Calculated properties

Compound, Symmetry, Case, Method, Remark, Result
monoclinic (P21/c) ZrO2 with Dy on 6.25% of the cation sites and compensating vacancies on 1.56% of the O sites, -, "stress-free, one quasi-random Zr30Dy2O63 cell", r²SCAN, not checked against measurements, shortest cell edge in the pseudocubic setting 5.188 Å; middle pseudocubic lattice parameter 5.231 Å; largest pseudocubic lattice parameter 5.356 Å
amorphous InGaZnO4, -, "Zn atom (neighbours O at 1.90, 1.97 and 2.03 Å; H at 1.65 Å; nearest metal Ga at 2.97 Å; 1.65 Å from the defect) at an O vacancy holding two H (charge +2; as one H on metal and a hydroxyl; the missing O was bonded to 3 In and 1 Zn; nearest metals Zn at 1.7 Å, In at 2.2 Å, In at 2.3 Å, In at 2.5 Å and Zn at 3.0 Å)", LAK ΔSCF on r2SCAN geometries, "not checked against measurements; a learned potential made the glass; without the cell's charged background, about 0.2 eV higher per unit of positive charge", XPS chemical shift ΔE_b of the Zn 2p level relative to its mean in the defect-free film 0.53 eV
amorphous In-Ga-Zn oxide (In:Ga:Zn = 4:2:3), -, "H atom (neighbours In at 1.94 Å (which has 5 O), In at 2.09 Å (5 O); nearest O at 2.64 and 2.72 Å) at an O vacancy holding two H (charge +2; as one H on metal and a hydroxyl; the missing O was bonded to 3 In and 1 Zn; nearest metals In at 2.0 Å, Zn at 2.1 Å, In at 2.3 Å, In at 2.7 Å and Ga at 3.1 Å)", r²SCAN, "such values missed their lab check, which had only other elements; a learned potential made the glass", electric quadrupole coupling constant C_Q of the ²H nucleus -0.026 MHz; quadrupolar asymmetry 0.79
cubic AsB, -, "zinc interstitial defect (Zn_i), q = +2", HSE06, -, separation between the zinc atom and each of its 4 nearest boron atoms 2.14 Å; Zn–B bond-stretching force constant (4 nearest B neighbours) 5.3 eV/Å²; separation between the zinc atom and each of its 6 nearest arsenic atoms 2.50 Å; Zn–As bond-stretching force constant (6 nearest As neighbours) 5.3 eV/Å²
initially bare monoclinic HfO2 (-111) surface after exchanging 1.5 O nm⁻² for 2 Br apiece, -, 1.31 nm² surface cell, r2SCAN+rVV10, -, "mean Bader charge before modification of surface Hf bonded to 1 Br of the added atoms 2.69 e; average Bader charge on surface Hf atoms with 1 added Br, after surface modification 2.67 e; initial mean bond distance to back-bonded O neighbours, intact bonds, for surface Hf that takes up 1 added Br 2.153 Å; mean Hf–O back-bond length after modification, intact back bonds of surface Hf bonded to 1 added Br 2.139 Å"
bare Cu(111), -, "reaction Ru(tmm)(CO)3 → Ru(tmm)(CO)2* + CO* (Ru(tmm)(CO)3 = tricarbonyl(trimethylenemethane)ruthenium) at a full inhibitor layer of trichloro(propyl)silane (bound by Si(nPr)Cl3 → SiC3H7Cl2* + Cl*; 2.0 per nm²), 1.48 nm² cell", r2SCAN+rVV10, "a spectator ligand has slipped on or left its metal; the inhibitors move aside, over an unknown barrier", atoms-in-molecules (AIM) charge of the reacting Cu atom at the transition state 0.15 e; atoms-in-molecules (AIM) charge of the reacting Ru atom at the transition state 0.73 e; atoms-in-molecules (AIM) charge of the reacting C atom at the transition state 0.70 e
hawleyite (CdS), -, molybdenum interstitial defect (Mo_i), r2SCAN with HSE06 band edges, a lower state may be missing; a further charge may be stable, highest stable defect charge state 4 e; lowest thermodynamically stable charge state 0.00 e
wurtzite Al0.67Sc0.33N doped with 16.7% Ga on the cation sites, -, "(0001) film, biaxial strain ε = +3%, one quasi-random cation arrangement in an Al24Sc16Ga8N48 cell", r2SCAN+rVV10, -, crystallographic density 3.775 g/cc; effective polar phonon frequency (⊥ c) 562 cm-1; effective frequency of polar phonons polarized along c 422 cm-1
amorphous indium gallium zinc oxide with an atomic ratio of In:Ga:Zn = 1:3:6, -, "O atom (bonded to 1 In, 1 Ga and 1 Zn; 3.34 Å from the defect) at an O vacancy holding one H (charge -1; as H on metal; the missing O was bonded to 2 Ga and 2 Zn; nearest metals Ga at 1.3 Å, Zn at 1.8 Å, Zn at 2.0 Å, Zn at 3.1 Å and Ga at 3.6 Å)", LAK on r2SCAN geometries, "such values missed their lab check; a learned potential made the glass; metals trap two of the electrons, and in HSE06 such forms are almost never as stable as charge +1; includes a lasting rearrangement of the glass", ¹⁷O C_Q 4.44 MHz
"AlN (0001) face bearing NH3 on one in four first-layer Al atoms and NH2 on all the others, once Cl has displaced 3.0 NH2/nm²", -, "reaction NH2(surface) + 1/2 Cl2(g) → Cl(surface) + 1/2 N2(g) + H2(g), 1.00 nm² surface cell", RPBE//r2SCAN+rVV10, not checked against measurements; the polar slab has an unscreened field, mean reaction energy between zero coverage and this coverage -1.04 eV
AlH2(N(CH3)3)* → AlH2* + N(CH3)3* on Al/Rh-terminated RhAl(110), -, -, harmonic transition-state theory on rev-vdW-DF2, this method missed its lab check on barriers, log10 of the forward rate coefficient in s⁻¹ at 200 °C 5.7; log10 of the forward rate coefficient in s⁻¹ at 300 °C 7.1; log10 of the forward rate coefficient in s⁻¹ at 400 °C 8.1; base-10 logarithm of the per-site reverse rate constant in s⁻¹ at 300 °C and unit coverages 8.5
Zn-Hf co-doped wurtzite AlN with 8.33% Zn and 8.33% Hf on the cation sites, -, "(0001) film, biaxial strain ε = -2%, one quasi-random cation arrangement in an Al40Zn4Hf4N48 cell", PBEsol, the same calculation in r2SCAN+rVV10 missed its lab check, ε_∞ perpendicular to c 5.00; electronic dielectric constant along [0001] 5.37
amorphous indium gallium zinc oxide with an atomic ratio of In:Ga:Zn = 1:2:1, -, "Zn atom (bonded to 5 O at 1.94 to 2.44 Å), sample 1, generated by quenching, no defect introduced", HSE06 on r2SCAN geometries, such values missed their lab check; a learned potential made the glass, QCC C_Q for Zn-67 20.1 MHz
Li-Nb co-doped wurtzite GaN with 8.33% Li and 8.33% Nb on the cation sites, -, "0 GPa, one Ga40Li4Nb4N48 quasirandom supercell, spatially uniform +P to −P switching through P6_3/mmc", r²SCAN, the same calculation in r2SCAN+rVV10 missed its lab check; real films switch at far lower fields, forward intrinsic coercive field (maximum-slope estimate from the switching path) 26.6 MV/cm; backward intrinsic coercive field (maximum-slope estimate from the switching path) 26.2 MV/cm
alpha-Al2O3, R-3c, "carbon interstitial defect (C_i), M_tot = 0 μ_B at q = +2, M_tot = 1 μ_B at q = +1, metastable state at q = +2", HSE06, the same atoms are lower as another defect; one charge is never the lowest (negative U), charge-state transition level (+2/+1) referenced to the VBM 4.12 eV; charge-state transition level (+2/+1) under the CBM 4.00 eV
gas-phase reaction [AlH2(NEtMe)]2 → 2 AlH2(NEtMe), -, -, CCSD(T)//PBE0-D3(BJ), not checked against measurements, reaction enthalpy for dissociation at 298 K 231.1 kJ/mol